DFT results

formula & case & method & remark & result \\
\hline
gas-phase reaction Ge(OH)4 → Ge(OH)3 + OH & - & ωB97M(2)//PBE0-D3(BJ) & not checked against measurements & bond strength as the dissociation enthalpy at T = 298 K 445.3 kJ/mol \\
amorphous Si2N2O with 1.7 NH2, 3.4 OH and 3.4 NH per nm² & reaction NH2* + H2O2 → OOH* + NH3 (surface group's replacement), 1.18 nm² supercell & HSE06-D3(BJ)//r2SCAN+rVV10 & not checked against measurements; its edge-sharing tetrahedra may be unusually reactive; one patch of a glass that a learned potential made & energy change on going from the separated reactants to the separated products -0.38 eV; ΔE_rxn from the separated reactants to the adsorbed products, prior to desorption -0.80 eV; desorption energy of the gas-phase product 0.42 eV \\